Computed values

Al substituting for Mg in Mg2Sc [P63/mmc] (25% Al) was studied in PBEsol, where its density of states within about 0.4 eV of the Fermi level equals 0.951 states/eV per atom.